Formula; Space group; System; Theory; Calculated band gap [eV]; experiment
PbTe(110) surface; Fm-3m; thickness t = 18.1 Å; RPBE; 0.76; bulk PbTe (NaCl type, Fm-3m): band gap 0.29 eV (at L)
AlBN2; R3m; (11-20) surface, 8.5 Å film; HSE06@PBE; 3.77; -
BaSrHf2O6; P4/mmm; -; PBEsol; 3.70; -
In2AlAs2Sb(010) surface; Imm2; thickness t = 8.7 Å; HSE06; 1.33; -